Simulation summary

## Li2TeS3 (P2_1/c), (012) surface plane
r2SCAN results
γ_surf: 0.22 J/m²

## ZnMnFe4O8 (F-43m), (100) surface plane
r2SCAN results
γ_surf: 1.13 J/m²

## CeNi4Zn (P-6m2), (10-10) surface
r2SCAN results
γ_surf: 1.64 J/m²

## CaPd6Bi (P4/mmm), (111) surface plane
r2SCAN results
γ_surf: 1.20 J/m²

## Sc2Co5GaB2 (P4/mbm), (311) surface plane, spin polarization neglected
PBEsol results
γ_surf: 2.55 J/m²

## Sc3Rh2In3 (P-62m), (11-21) surface
r2SCAN results
γ_surf: 1.18 J/m²

## TiV2C2 (Immm), (011) surface plane
PBEsol results
γ_surf: 2.87 J/m²

## Tl3GdBr6 (C2), (11-2) surface
r2SCAN+rVV10 results
γ_surf: 0.19 J/m²